Computed values

crystal & system & method & remark & result \\
\hline
bare Au(100) & recoil ejection of Au from the surface, kick along the outward normal to the Au atom, which has 8 Au-Au bonds to the surface and is outermost, 1.35 nm² cell at 0 K, one trajectory after a recoil of 4.465 eV & r²SCAN molecular dynamics & - & gain in potential energy (at 24.9 fs) 0.32 eV; gain in potential energy (at 52.64 fs) 0.96 eV; gain in potential energy (at 83.38 fs) 1.67 eV; gain in potential energy (at 112.35 fs) 2.28 eV; gain in potential energy (at 154.35 fs) 3.00 eV; gain in potential energy (at 202.35 fs) 3.54 eV \\
ferroelectric orthorhombic (Pca2_1) ZrO$_2$ with 3.12% uncompensated oxygen vacancies (per O site) & Zr$_{32}$O$_{62}$ supercell of a (111) film at 0% biaxial strain, uniform switching path through Pbcm with oxygen crossing the cation planes & DFT (PBEsol) & not checked against measurements & switching barrier 120.2 meV per formula unit; energy of the reversed state relative to the start, with the dopants left in place 2.4 meV per formula unit; spontaneous polarization (half the charge switched along c) 64.1 μC/cm² \\
SiH$_3$N(CH$_3$)$_2$ adsorbed on Si-terminated tetragonal MoSi$_2$(112) precovered with 4.0 N(CH$_3$)$_2$ per nm² & supercell area of 1.24 nm² & r²SCAN+rVV10//rev-vdW-DF2 & the same calculation in rev-vdW-DF2 missed its lab check on clean surfaces & adsorption energy (negative if bound) -0.40 eV \\
amorphous In-Ga-Zn oxide (In:Ga:Zn = 5:1:6) & O atom (neighbours Zn at 1.88 Å (which has 3 O), In at 2.06 Å (4 O), In at 2.12 Å (5 O); 2.43 Å from the defect) at an O vacancy (charge +2; the missing O was bonded to 3 In and 1 Ga; nearest metals In at 2.4 Å, In at 2.5 Å, Ga at 2.6 Å, In at 2.8 Å and Zn at 3.4 Å) & LAK on r²SCAN geometries & such values missed their lab check; a learned potential made the glass & quadrupole coupling C_Q of ¹⁷O 4.15 MHz; field-gradient asymmetry η 0.11 \\
amorphous In-Ga-Zn oxide (In:Ga:Zn = 2:1:2) & In atom (bonded to 5 O; 2.93 Å from the defect) at an O vacancy holding two H (charge 0; as two H on metals; the missing O was bonded to 2 In and 1 Zn; nearest metals Zn at 2.0 Å, In at 2.1 Å, Zn at 2.9 Å, In at 3.1 Å and Zn at 3.4 Å) & DFT (r2SCAN) & not checked against measurements; a learned potential made the glass; includes a lasting rearrangement of the glass; with the core hole its sign may differ & initial-state In 1s binding-energy shift (relative to its element's mean in the defect-free film) 0.01 eV; initial-state In 1s binding-energy shift (relative to the same atom without the defect) -0.15 eV \\
conversion of adsorbed RhCl(CO)$_2$ and adsorbed zinc into adsorbed Rh(CO)$_2$ and adsorbed ZnCl on Rh(111) & - & harmonic transition-state theory on r²SCAN+rVV10//rev-vdW-DF2 & the same calculation in rev-vdW-DF2 missed its lab check on barriers; a ligand is bound by another atom than usual; close to its periodic image, so may depend on the cell's size; a lower path, on which other bonds change too, may exist; the slab's lower magnetic state isn't used & log10 of the backward rate constant in s⁻¹ (300 °C, per site at unit coverages) 7.7 \\
rock-salt AlN co-doped with 16.7 at.% Li and 16.7 at.% Ta (cation basis) & zero external stress, random alloy modelled by one Al$_{32}$Li$_8$Ta$_8$N$_{48}$ SQS & r²SCAN+rVV10 & - & volume per cation site 17.70 Å³ \\
sapphire (Al$_2$O$_3$) & yttrium–yttrium complex (Y$_{Al}$–Y$_{Al}$), charge -1, spin 1/2, about C1 symmetry, nucleus: O with 4 Al at 1.91 to 2.06 Å, 3.05 Å from the atom with the most spin & hybrid DFT (HSE06) & - & principal ¹⁷O hyperfine value (smallest in size) -21.3 MHz; principal ¹⁷O hyperfine value (middle in size) -21.5 MHz; principal ¹⁷O hyperfine value (largest in size) -23.7 MHz; core-polarization part of the isotropic ¹⁷O hyperfine coupling -0.05 MHz \\
Ga(C$_2$H$_5$)$_2$F + HF → Ga(C$_2$H$_5$)F$_2$ + C$_2$H$_6$ (gas-phase protonolysis) & - & ωB97X-D3(BJ) & - & Ga-F distance (new bond in the first product) 1.75 Å; Ga-F Mayer bond order (new bond in the first product) 0.98; Hirshfeld charge on the Ga in the first product 0.67 e; H-C distance (new bond in the second product) 1.10 Å; H-C Mayer bond order (new bond in the second product) 0.98 \\
H-free amorphous silicon oxycarbide (9% C) with one extra Y atom & q = +1 e, averaged over the simulation cells & DFT (r2SCAN) & the glass is a bond-switching model; charge or spin leaves the guest in some cells; an electronic state is unsure & Bader charge of Y (at the transition state of migration) 2.03 e; net spin moment (at the transition state of migration) 0.0 μB; distance from Y to its nearest atom (at the transition state of migration) 2.08 Å; strain energy of the glass (at the transition state of migration) 6.74 eV \\
C-for-Si substitution in the near-interface region of the SiO$_2$/4H-SiC(11-20) stack & 2.1 Å into the amorphous SiO2 from interface 2, at a site bonded to 4 O, Fermi level at the VBM of 4H-SiC, against graphite and Si & DFT (r2SCAN) & one site in one model; includes a wider rearrangement of the stack; involves a charge that breaks a bond of the interface's own; not checked against measurements & formation energy (charge -1) 8.46 eV \\
α-cristobalite SiO2(101) with 4.9 single silanols per nm² & band of the Hf-Cl stretch of Cl bonded to Hf (mixed with the Hf-O stretch of OH bonded to Hf and Si; the lower in wavenumber of 2 such; one mode per cell) at the reacting site after the step O-HfCl3* + MeOH → O-HfCl2(OMe)* + HCl (earlier: HfCl4 binds at O-H and loses Cl as HCl), 1.6 nm² cell & r²SCAN+rVV10 & such values missed their lab check in r2SCAN+rVV10; the product may have lower forms; less sure, as it couples to atoms that were held & harmonic wavenumber 332 cm-1; harmonic wavenumber with D in place of H 320 cm-1 \\